Computed values

Within r2SCAN+rVV10, SeS (P2₁2₁2₁) is found to have a Pugh ratio (K/G) of 1.58, a longitudinal sound velocity of 2.59 km s⁻¹, a sound velocity vT (shear mode) of 1.52 km s⁻¹, a mean sound velocity vm of 1.68 km s⁻¹, a θD of 169 K and a minimum lattice thermal conductivity of 0.35 W/mK.
Within r2SCAN+rVV10, Rb₆OCl₄ (R-3c) is found to have a Pugh ratio (K/G) of 1.69, a longitudinal sound velocity of 3.10 km s⁻¹, a sound velocity vT (shear mode) of 1.78 km s⁻¹, a mean sound velocity vm of 1.98 km s⁻¹, a θD of 185 K and a minimum lattice thermal conductivity of 0.37 W/mK.
Within r2SCAN, ErCuS₂ (Pnma) is found to have a Pugh ratio (K/G) of 2.30, a longitudinal sound velocity of 4.58 km s⁻¹, a sound velocity vT (shear mode) of 2.40 km s⁻¹, a mean sound velocity vm of 2.69 km s⁻¹, a θD of 294 K and a minimum lattice thermal conductivity of 0.70 W/mK.
MgCu6Al8 (R-3) was studied in r2SCAN (remark: metallic, and in good metals electrons carry most of the heat), where its Pugh ratio (K/G) equals 1.71, its longitudinal sound velocity equals 6.50 km s⁻¹, its sound velocity vT (shear mode) equals 3.72 km s⁻¹, its mean sound velocity vm equals 4.14 km s⁻¹, its θD equals 502 K and its minimum lattice thermal conductivity equals 1.3 W/mK.
Within r2SCAN+rVV10, SiSeS (P2₁/c) is found to have a Pugh ratio (K/G) of 1.80, a longitudinal sound velocity of 3.10 km s⁻¹, a sound velocity vT (shear mode) of 1.75 km s⁻¹, a mean sound velocity vm of 1.95 km s⁻¹, a θD of 198 K and a minimum lattice thermal conductivity of 0.43 W/mK.
Within r2SCAN+rVV10, MnSeS (R3m) is found to have a Pugh ratio (K/G) of 1.75, a longitudinal sound velocity of 3.71 km s⁻¹, a sound velocity vT (shear mode) of 2.11 km s⁻¹, a mean sound velocity vm of 2.35 km s⁻¹, a θD of 258 K and a minimum lattice thermal conductivity of 0.60 W/mK.
Within r2SCAN, Nb₃FeB₇ (Cmcm) (remark: metallic, and in good metals electrons carry most of the heat) is found to have a Pugh ratio (K/G) of 1.39, a longitudinal sound velocity of 9.17 km s⁻¹, a sound velocity vT (shear mode) of 5.56 km s⁻¹, a mean sound velocity vm of 6.14 km s⁻¹, a θD of 878 K and a minimum lattice thermal conductivity of 2.6 W/mK.
Within r2SCAN, Zn2TaN3 (Cmc21) is found to have a Pugh ratio (K/G) of 2.59, a longitudinal sound velocity of 5.52 km s⁻¹, a sound velocity vT (shear mode) of 2.79 km s⁻¹, a mean sound velocity vm of 3.12 km s⁻¹, a θD of 400 K and a minimum lattice thermal conductivity of 1.1 W/mK.
Within r2SCAN, Rh₅Ge₃ (Pbam) (remark: metallic, and in good metals electrons carry most of the heat) is found to have a Pugh ratio (K/G) of 3.00, a longitudinal sound velocity of 4.96 km s⁻¹, a sound velocity vT (shear mode) of 2.39 km s⁻¹, a mean sound velocity vm of 2.68 km s⁻¹, a θD of 330 K and a minimum lattice thermal conductivity of 0.92 W/mK.
Hf₃Zr₃PtBi₂ (P-62m) was studied in r2SCAN (remark: metallic, and in good metals electrons carry most of the heat), where its Pugh ratio (K/G) equals 1.92, its longitudinal sound velocity equals 4.19 km s⁻¹, its sound velocity vT (shear mode) equals 2.32 km s⁻¹, its mean sound velocity vm equals 2.59 km s⁻¹, its θD equals 274 K and its minimum lattice thermal conductivity equals 0.62 W/mK.
Within r2SCAN, TaNbCrMn (P4mm) (remark: metallic, and in good metals electrons carry most of the heat) is found to have a Pugh ratio (K/G) of 2.24, a longitudinal sound velocity of 5.64 km s⁻¹, a sound velocity vT (shear mode) of 2.98 km s⁻¹, a mean sound velocity vm of 3.34 km s⁻¹, a θD of 407 K and a minimum lattice thermal conductivity of 1.1 W/mK.
Within r2SCAN+rVV10, Mg₃Ga₂Se₆ (R3) is found to have a Pugh ratio (K/G) of 2.19, a longitudinal sound velocity of 3.89 km s⁻¹, a sound velocity vT (shear mode) of 2.07 km s⁻¹, a mean sound velocity vm of 2.31 km s⁻¹, a θD of 232 K and a minimum lattice thermal conductivity of 0.51 W/mK.
Within r2SCAN+rVV10, Al(C₄O₄)(OH)·3H₂O (P-1) is found to have a Pugh ratio (K/G) of 2.55, a longitudinal sound velocity of 5.06 km s⁻¹, a sound velocity vT (shear mode) of 2.57 km s⁻¹, a mean sound velocity vm of 2.88 km s⁻¹, a θD of 412 K and a minimum lattice thermal conductivity of 1.3 W/mK.
Within r2SCAN+rVV10, Pr₂Br₅ (P2₁/m) is found to have a Pugh ratio (K/G) of 1.76, a longitudinal sound velocity of 3.15 km s⁻¹, a sound velocity vT (shear mode) of 1.79 km s⁻¹, a mean sound velocity vm of 1.99 km s⁻¹, a θD of 188 K and a minimum lattice thermal conductivity of 0.38 W/mK.
Zr₂RuPd (P4/mmm) was studied in r2SCAN (remark: metallic, and in good metals electrons carry most of the heat), where its Pugh ratio (K/G) equals 3.74, its longitudinal sound velocity equals 5.02 km s⁻¹, its sound velocity vT (shear mode) equals 2.23 km s⁻¹, its mean sound velocity vm equals 2.52 km s⁻¹, its θD equals 286 K and its minimum lattice thermal conductivity equals 0.77 W/mK.
Hf₄GeC₂As (P-6m2) was studied in r2SCAN (remark: metallic, and in good metals electrons carry most of the heat), where its Pugh ratio (K/G) equals 1.57, its longitudinal sound velocity equals 5.22 km s⁻¹, its sound velocity vT (shear mode) equals 3.06 km s⁻¹, its mean sound velocity vm equals 3.39 km s⁻¹, its θD equals 402 K and its minimum lattice thermal conductivity equals 1.0 W/mK.